Calculated properties

Crystal	Symmetry	System	Theory	Remark	Result
Au2CuSn3	P-31m	Ga substituting for Au (site 1 of 3), 12.5% Ga	DFT (PBE)	-	density of states within about 0.4 eV of the Fermi level 0.389 states/eV per atom
Li4Nb3Ti	No. 166	biaxially strained by -1% in the (111) plane	r2SCAN meta-GGA	-	density of states within about 0.4 eV of the Fermi level 0.573 states/eV per atom
Ge2SbGaTe5	P3m1	neutral Ge vacancy (site 1 of 2), 36-atom cell	r2SCAN meta-GGA	doubtful	density of states within about 0.4 eV of the Fermi level 0.366 states/eV per atom
Ti2Mo2C3	R3m	-	DFT-LDA	-	density of states within about 0.4 eV of the Fermi level 0.501 states/eV per atom
Ga4Sr	No. 139	Cd at the Ga position (Cd(Ga)) (4-fold site), with 2.78% cadmium	optB88-vdW	-	density of states within about 0.4 eV of the Fermi level 0.262 states/eV per atom
K2WCl6	Fm-3m	Tl substituting for K, 1 in 8	DFT (PBE)	doubtful	density of states within about 0.4 eV of the Fermi level 0.775 states/eV per atom
Li2Sn5	No. 127	-	DFT (PBE)	doubtful	density of states within about 0.4 eV of the Fermi level 0.342 states/eV per atom
Ti4Fe5CoGa2	Amm2	-	DFT-LDA	-	density of states within about 0.4 eV of the Fermi level 0.947 states/eV per atom; spin polarisation near the Fermi level -3.72 %; largest spin moment on one atom 1.521 μB
hcp Li	-	substitutional Zn atom (Zn(Li)), substitution level 1/36	DFT-LDA	-	density of states within about 0.4 eV of the Fermi level 0.432 states/eV per atom
AlAsGaN	No. 156	Zn at the Al position (Zn(Al)), with 25% zinc	DFT (PBEsol)	-	density of states within about 0.4 eV of the Fermi level 0.109 states/eV per atom
LaSe4Y3	No. 221	-	DFT-LDA	-	density of states within about 0.4 eV of the Fermi level 0.491 states/eV per atom; highest zone-centre vibration of the computed cell 233.4 cm⁻¹; energy of mixing from LaSe and YSe in the Fm-3m structure 33.49 meV/atom
CSi	No. 6	N at the C position (N(C)) (site 2 of 6), substitution level 1/12	DFT (PBEsol)	-	density of states within about 0.4 eV of the Fermi level 0.040 states/eV per atom
LiFeP	P4/nmm	Ni substituting for Fe, 1 in 8	DFT (PBEsol)	-	density of states within about 0.4 eV of the Fermi level 0.381 states/eV per atom
Se6SnTiZr	-	I at the Se position (I(Se)) (next to 2 Sn and 1 Ti) in a sheet, with 8.33% iodine	r2SCAN meta-GGA	-	density of states within about 0.4 eV of the Fermi level 0.199 states/eV per atom
Co2Si2Th	No. 139	As at the Si position (As(Si)), substitution level 1/10	DFT (PBEsol)	-	density of states within about 0.4 eV of the Fermi level 0.731 states/eV per atom; net spin moment of the cell 5.478 μB; largest spin moment on one atom 0.603 μB
MoNbS8W2	No. 156	-	GFN1-xTB (tight binding)	doubtful: it relaxed to a cell whose proportions differ from the given one's by over 8%	density of states within about 0.4 eV of the Fermi level 0.261 states/eV per atom
Pt7Si8Ti	No. 6	-	DFT (PBEsol)	-	density of states within about 0.4 eV of the Fermi level 0.368 states/eV per atom
PdCo2Si6	P-3m1	Cu substituting for Pd, 1 in 4	rev-vdW-DF2	-	density of states within about 0.4 eV of the Fermi level 0.251 states/eV per atom
Al6TiW	No. 12	neutral C in an interstitial position (C(i)), calculated in a cell of 24 atoms	SCAN	-	density of states within about 0.4 eV of the Fermi level 0.288 states/eV per atom
CSi3	No. 115	neutral antisite Si on the C sublattice (Si(C)), calculated in a cell of 32 atoms	DFT (PBE)	-	density of states within about 0.4 eV of the Fermi level 0.104 states/eV per atom
Co2Fe3Ni	No. 123	Au at the Ni position (Au(Ni)), substitution level 1/4	DFT (PBE)	-	density of states within about 0.4 eV of the Fermi level 0.883 states/eV per atom; spin polarisation near the Fermi level -59.78 %; largest spin moment on one atom 2.726 μB
AlAuFeMn	No. 216	neutral Au monovacancy (V(Au)), calculated in a cell of 32 atoms	DFT (PBEsol)	-	density of states within about 0.4 eV of the Fermi level 0.713 states/eV per atom; spin polarisation near the Fermi level 15.00 %; net spin moment of the cell 35.92 μB; largest spin moment on one atom 3.020 μB
MoSi6TaW	No. 42	neutral Si monovacancy (V(Si)) (next to 3 Mo, 5 Si, 1 Ta and 1 W), calculated in a cell of 27 atoms	r2SCAN meta-GGA	doubtful: the average over energy may be far from the value at the Fermi level itself, and can even change the other way	density of states within about 0.4 eV of the Fermi level 0.323 states/eV per atom
MoP	No. 156	biaxially strained by -0.8% in the (0001) plane	WC	-	density of states within about 0.4 eV of the Fermi level 0.393 states/eV per atom
Al2C4Ta3Ti3	No. 156	-	DFT (PBE)	-	density of states within about 0.4 eV of the Fermi level 0.318 states/eV per atom
ScZr	No. 156	-	DFT-LDA	-	density of states within about 0.4 eV of the Fermi level 1.422 states/eV per atom
Al3N2P	P3m1	C substituting for N (site 4 of 4), 8.33% C	DFT (PBE)	-	density of states within about 0.4 eV of the Fermi level 0.068 states/eV per atom
AuGaAl	R-3m	Pt substituting for Au, 1 in 8	DFT (PBE)	-	density of states within about 0.4 eV of the Fermi level 0.286 states/eV per atom
AlPbRh4Zr2	No. 166	-	DFT (PBEsol)	-	density of states within about 0.4 eV of the Fermi level 0.588 states/eV per atom
CoNi3	No. 65	neutral antisite Ni on the Co sublattice (Ni(Co)), calculated in a cell of 32 atoms	r2SCAN meta-GGA	-	density of states within about 0.4 eV of the Fermi level 1.038 states/eV per atom; spin polarisation near the Fermi level -73.72 %; net spin moment of the cell 30.84 μB; largest spin moment on one atom 1.949 μB
FeMnNi6	No. 225	-	DFT (PBEsol)	-	density of states within about 0.4 eV of the Fermi level 0.859 states/eV per atom; spin polarisation near the Fermi level -21.97 %; largest spin moment on one atom 3.066 μB
cubic NZr	-	neutral Zr monovacancy (V(Zr)), calculated in a cell of 32 atoms	DFT (PBEsol)	-	density of states within about 0.4 eV of the Fermi level 0.318 states/eV per atom